First-principles data

rev-vdW-DF2 predicts that the band of the antisymmetric Si-C stretch of CH3 bonded to Si (mixed with the rock of CH3 bonded to Si; one mode per cell) at the reacting site after the step O-H* + SiMe3(NMe2) → O-SiMe3* + HNMe2 on hydroxylated monoclinic ZrO2(001), with 7.5 bridging OH per nm² (1.1 nm² cell) (remark: the product may have lower forms) has an average interatomic distance in the bonds that stretch of 1.878 Å.
r2SCAN+rVV10 gives the band of the skeletal bend at C bonded to Mo and O (mixed with the skeletal bend at Mo bonded to five C and O; skeletal bend at O bonded to C and Hf; the highest in wavenumber of 4 such; 2 modes per cell) at the reacting site after the step Mo(CO)6 → Mo(CO)5* + CO on hydroxylated monoclinic HfO2(-111) slab carrying 2.3 bridging and 2.3 terminal OH groups per square nanometer (cell covering 1.3 square nanometres) (remark: such values missed their lab check in r2SCAN+rVV10; the product may have lower forms) an ω_harm (intensity-weighted mean) of 548 1/cm and a harmonic band position after H → D exchange of 548 1/cm.
DD-PBE0 gives oxygen interstitial defect in a-In-Zn-O, In/Zn = 5/1 (where, in charge state 0, a peroxide bond joins an O with 2.12 and 2.19 Å bonds to In and an O with 2.18 and 2.42 Å bonds to In, E_F at the conduction band bottom, referenced to half the energy of O2) (remark: a learned potential made the glass; not checked against measurements, and a related check on crystals missed; one site in one model) a formation energy of the defect in the -2 charge state of -0.44 eV.
r2SCAN+rVV10 on rev-vdW-DF2 geometries predicts that an ordered monolayer of the phosphonic acid C10H6F17O3P (R-PO(OH)2 → RPO3* + H2, R = 1H,1H,2H,2H-perfluorodecyl) on bare Al(111) (3.63 molecules per nm², 1 per cell) (remark: not checked against measurements; a thicker slab binds a little more weakly) has a ΔE_rxn per molecule (vs uncoated surface + gas, negative if favourable) of -4.19 eV.
LAK + Landauer transport gives Mo at the Σ9 (114)[1-10] symmetric tilt grain boundary in fcc Rh (substituting for Rh, 3.26 solute atoms per nm²) (remark: the same calculation in r2SCAN missed its lab check on pure metals' clean boundaries; may not be converged) a RA_doped − RA_clean of 0.075 fΩ m², a Sharvin-corrected specific resistance of 0.474 fΩ m², an electron reflection coefficient R (mean) of 53.1 % and an area-normalised Landauer conductance, G/A of 1.120 ×10¹⁵ S/m².
HSE06 on r2SCAN geometries predicts that an In atom (bonded to 6 O; 3.48 Å from the defect) at an O vacancy (charge +2; the missing O was bonded to 3 In and 1 Zn; nearest metals In at 2.5 Å, In at 2.6 Å, Zn at 2.7 Å, In at 2.9 Å and In at 3.4 Å) in amorphous indium gallium zinc oxide with an atomic ratio of In:Ga:Zn = 3:1:1 (remark: such values missed their lab check, which had only other elements; a learned potential made the glass; the sign means little, as η is near 1) has a nuclear quadrupole interaction constant C_Q(¹¹⁵In) of -154 MHz.
DD-r2SCAN gives a W_In-O_i pair in InGaZnO4 (indium gallium zinc oxide) (P2/m) (with an ordered cation distribution, In sublattice site surrounded by 6 O at 2.19 Å on average, net spin moment 1 μB when the charge is +2 and 0 μB when it is +1, in a metastable geometry when it is +1) (remark: one charge is never the lowest (negative U); such barriers missed their lab check, and real ones can be far lower) a classical barrier for electron capture at charge state +2 (configuration-coordinate diagram) of 0.16 eV, an E_b (Marcus), electron capture, q = +2 of 0.12 eV and a non-radiative hole-capture barrier by Marcus theory, starting from charge state +1 of 0.02 eV.
r2SCAN on HSE06 geometries predicts that Ti_i in GaAs (gallium arsenide) (charge +2, spin 1, about C3v symmetry, nucleus: Ga with 4 As at 2.44 to 2.49 Å, 4.7 Å from the atom with the most spin, mean of 6 alike) has a Voronoi spin population of the atom of 0.005 electrons.
r2SCAN molecular dynamics gives one impact of a neutral 25 eV Ar atom on reconstructed amorphous Al2O3 with F (impinging along the normal 0.1 Å from the top atom (F), path 0.07 Å from F raised 1.3 Å above the top and 0.98 Å from Al at the top, 0 K substrate, depth positive below the host's top atom, negative above) (remark: one trajectory, not a mean; a learned potential made the glass) an E_kin,proj(t = 1.2 fs) of 25.01 eV, an E_kin,proj(t = 7.1 fs) of 24.85 eV, an E_kin,proj(t = 13 fs) of 22.83 eV, an E_kin,proj(t = 20.5 fs) of 9.58 eV, an E_kin,proj(t = 39.8 fs) of 1.17 eV and an E_kin,proj(t = 67 fs) of 0.99 eV.
PBEsol on rescaled r2SCAN geometries gives a free-standing 1.05 nm diameter [110] nanowire of HfN (Fm-3m) (24 atoms per repeat, as Hf12N12, 300 K, current along the wire) (remark: not checked against measurements; another spin state competes) a ballistic Landauer conductance of 4.31 G₀, a Sharvin conductance per unit area of 0.391 ×10¹⁵ S/m², a bulk-normalized ballistic conductance per area of 0.334, a conductivity relative to bulk at the same constant relaxation time of 0.158 and a G↑/(G↑ + G↓) in the ballistic limit (↑ = majority spin) of 44 %.
PBEsol on r2SCAN geometries predicts that Os migration by the vacancy mechanism in NbC (Fm-3m) (on C's site, paired with a vacancy of C) (remark: not checked against measurements; the ideal crystal is unstable in this method; activation energies built on it missed their lab check) has a migration energy for three-dimensional diffusion of 2.30 eV and an E_saddle,max (solute hops) − E_min (solute–vacancy pair) of 1.11 eV.
r2SCAN with semicore states predicts that an In atom (bonded to 6 O at 2.08 to 2.35 Å) in amorphous indium-gallium oxide (3:1 In:Ga) (pristine structure from quench run 5) (remark: such values missed their lab check, which had only other elements; a learned potential made the glass) has a nuclear quadrupole interaction constant C_Q(¹¹⁵In) of -180 MHz.